Simulation summary

| Compound | Space group | System | Theory | Remark | Result |
|---|---|---|---|---|---|
| bare GaN(10-10) | - | Al atom (in CH3AlCl; bonded to C and Cl, and to 2 N and Ga of the surface) of reacted AlMe2Cl (split into CH3AlCl (on Ga and N) and CH3 (on Ga)), coverage 1.01 per nm² | HSE06 ΔSCF on r2SCAN+rVV10 geometries | not checked against measurements; other products may be lower | Al 2p3/2 photoelectron binding-energy shift ΔEb, taking Al bonded to 2 C and Cl in gaseous AlCl(CH3)2 as zero -1.63 eV |
| H-precovered InN(0001), reaction site excepted | - | reaction SiH3* + H* → SiH4(g) (recombinative desorption) at two neighbouring top atoms (In-SiH3 and In-H), H on three top atoms in four, 1.30 nm² cell | HSE06-D3(BJ)//r2SCAN+rVV10 | not checked against measurements | energy of reaction to the separated products 1.41 eV |
| alpha-Al2O3 | - | S replacing O (S_O), charge +1, spin 1/2, about C2 symmetry, nucleus: Al with 6 O at 1.84 to 2.06 Å, 4.74 Å from the atom with the most spin, mean of 2 alike | DFT-HSE06 | this charge is never the stable one; the isotropic part lacks core polarization | ²⁷Al Fermi contact coupling A_iso 2.09 MHz; axial part b of the aluminum-27 hyperfine interaction (A∥ = A_iso + 2b) 1.05 MHz |
| a-InGaO (In:Ga = 1:2) | - | Ga atom (neighbours O at 1.81, 1.83, 1.83 and 1.85 Å; nearest metal Ga at 2.99 Å; 2.44 Å from the defect) at interstitial H (charge +1; as a hydroxyl; nearest metals Ga at 2.4 Å, In at 2.6 Å, In at 2.7 Å, In at 3.0 Å and Ga at 3.1 Å) | DFT-r2SCAN | not checked against measurements; a learned potential made the glass; without the cell's charged background, about 0.2 eV higher per unit of positive charge; with the core hole its sign may differ | Ga 1s binding energy shift without final-state effects, relative to the Ga average in the defect-free film 0.56 eV; initial-state chemical shift of the Ga 1s XPS binding energy from the same atom's defect-free value 0.43 eV |
| HfO2 (monoclinic, (001) orientation) between TiN(111) electrode layers | - | Hf atom (bonded to 6 O at 2.05 to 2.23 Å and 1 N at 2.17 Å; bonded to the added N; 2.7 Å into the monoclinic HfO2(001) from the electrode's outer plane) at interstitial N (1.4 Å outside the electrode's outer plane) in a stack | PBEsol ΔSCF on r2SCAN geometries | atoms' shifts narrowly missed their lab check; one small model of the interface; without the defect, a final state screened by an electron from the metal, up to 1 eV under the poorly screened one; a final state screened by an electron from the metal, up to 1 eV under the poorly screened one; the frozen core made Hf's shifts 21% too large in test molecules | EB(Hf 4f, with defect) − EB(Hf 4f, same atom without defect) 0.23 eV; initial-state term of ΔEB(Hf 4f) relative to the same atom in the defect-free model 0.10 eV; Hf 4f ΔBE, final-state part (with defect minus without, same atom) 0.13 eV |
| aminated monoclinic HfO2(001), with 3.8 bridging NH2 and 3.8 bridging OH per nm² | - | C atom (in C8H25HfN4; bonded to 3 H and N; one of 8 alike) of reacted Hf(NMe2)4 (turned into C8H25HfN4 (with H from the slab, on N and O)), coverage 0.95 per nm² | PBEsol ΔSCF on r2SCAN+rVV10 geometries | its lab check passed, but had no case like this; the surface is metastable, as it has a lower form; other products may be lower | C 1s binding energy (referenced to the vacuum level of the adsorbate-free surface, calibrated to one measured line) 289.54 eV |
| α-quartz SiO2 | P3221 | N on O's site next to interstitial Li, net spin 1 μB at charge -1 and 0 μB at charge -2, in a metastable form at charge -2 | DFT-r2SCAN | one charge is never the lowest (negative U); the pair isn't bound at some charges | mass-weighted atomic displacement between the relaxed -1 and -2 charge states 5.04 amu^½ Å; peak atomic displacement for the -1/-2 charge-state pair 0.63 angstrom |
| Si | - | C interstitial defect next to an Al substitutional (C_i–Al_Si), net spin 1 μB at charge 0 and 0 μB at charge -1, in a metastable form at charge 0 | HISS | such values missed their lab check | Franck–Condon shift dFC in charge state 0, from the geometry of charge state -1 0.13 eV; HR factor, q = 0, starting at the q = -1 geometry 3.9; effective phonon energy ħΩ in charge state 0, along the 0/-1 configuration coordinate 34 meV; Franck–Condon shift dFC in charge state -1, from the geometry of charge state 0 0.13 eV; HR factor, q = -1, starting at the q = 0 geometry 3.8; effective phonon energy ħΩ in charge state -1, along the 0/-1 configuration coordinate 35 meV |
| bulk solid CuCl | F-43m | etch reaction CuCl(s) + SMe2(g) → CuCl(SMe2)(g) | RPBE//r2SCAN+rVV10 | only r2SCAN+rVV10 has a lab check's verdict | energy change of the overall reaction per etched atom -0.30 eV |
| reaction RuO4* → RuO3* + O* on Ru/Si-terminated CsCl-type RuSi(110) precovered with 14.4 Si per nm² | - | 0.97 nm² cell | harmonic transition-state theory on rev-vdW-DF2 | this method missed its lab check on clean surfaces' barriers; the surface itself rearranges; the barrier may be far too high, as the top wasn't joined to the reactant; no saddle, as the path falls straight to the products; may be too fast, as any rise to the separated fragments isn't counted; further bonds break past the saddle | common logarithm of the reaction probability per molecule striking the surface from the gas at 300 °C 0.0 |
| amorphous SiO2 with an orthorhombic Hf0.5Zr0.5O2(100) overlayer | - | O vacancy with added Cl (charge -1; 0.6 Å into the orthorhombic Hf0.5Zr0.5O2 from the interface; nearest its centre are Cl at 0.0 Å, Zr at 2.4 Å and Hf at 2.5 Å) in a stack | PBEsol on HSE06 geometries | atoms' shifts narrowly missed their lab check; one small model of the interface; the alloy is an ordered stand-in | initial-state contribution to the defect-induced O 1s binding-energy shift of an atom 3.1 Å from the defect's center -0.13 eV; initial-state contribution to the defect-induced Zr 3d binding-energy shift of an atom 3.2 Å from the defect's center -0.16 eV |
| tetragonal SrTiO3(001) surface with SrO termination, bare to begin with, plus 7.4 adsorbed HCl per nm² | - | removal of one surface atom as H2O(g), 1.21 nm² cell | HSE06//r2SCAN+rVV10 | not checked against measurements; a rebuilt layer, which a real surface needn't reach; an upper bound | ΔE_rem (minimum over sites found, any ligands supplied by the surface) 0.86 eV |
| the reaction Rh(MeCp)(chd)* → Rh(chd)* + (MeCp)* on Rh(111) precovered with 7.6 CO per nm² | - | 1.57 nm² cell, chd: 1,3-cyclohexadiene | harmonic transition-state theory on RPBE//rev-vdW-DF2 | the saddle is mainly another motion than the bond's breaking; may be too fast, as any rise to the separated fragments isn't counted; the reactant is unbound in this method, so this means little | lg(k_fwd/s⁻¹) at 200 °C 6.9; lg(k_fwd/s⁻¹) at 300 °C 7.8; lg(k_fwd/s⁻¹) at 400 °C 8.5 |
| aluminum (110) (clean starting surface, added bromine coverage 17.8 nm⁻²) | - | recoil ejection of Br from the surface, kick along the outward normal to the Br atom, which has 1 Br-Al bond to the surface and is outermost, 0.90 nm² cell at 0 K, one trajectory after a recoil of 5.424 eV, the departing fragment being the kicked atoms with any ligands that hung on them, less any that have broken away | r2SCAN molecular dynamics | - | kinetic energy of the departing fragment along the surface normal at t = 15.4 fs 4.80 eV; kinetic energy of the departing fragment along the surface normal at t = 32.02 fs 3.72 eV; kinetic energy of the departing fragment along the surface normal at t = 47.72 fs 2.78 eV; kinetic energy of the departing fragment along the surface normal at t = 69.84 fs 1.72 eV; kinetic energy of the departing fragment along the surface normal at t = 99.27 fs 0.72 eV; kinetic energy of the departing fragment along the surface normal at t = 141.59 fs 1.47 eV |
| β-Ga2O3 | - | Ti replacing Ga next to C replacing O (Ti_Ga–C_O), charge 0, spin 1/2, on the Ga site with 6 O at a mean 2.00 Å and the O site with 3 Ga at a mean 1.87 Å, about Cs symmetry, nucleus: O with 3 Ga at 1.84 to 1.95 Å, 2.68 Å from the atom with the most spin | r2SCAN on HSE06 geometries | this charge is never the stable one; in a test radical the isotropic part was over 25% off the all-electron value | isotropic part of the ¹⁷O hyperfine tensor -29.0 MHz; ¹⁷O anisotropic HFCC A_aniso (A∥ = A_iso + 2A_aniso) -8.18 MHz |
| the reaction AlH(CH3)2Cl* + RuCl(CO)3* → Ru(CH3)Cl(CO)3* + AlH(CH3)Cl* on Al/Ru-terminated RuAl(110) | - | - | RPBE//rev-vdW-DF2 | this method puts whole depositions too far uphill | reaction energy with each species adsorbed separately -0.85 eV |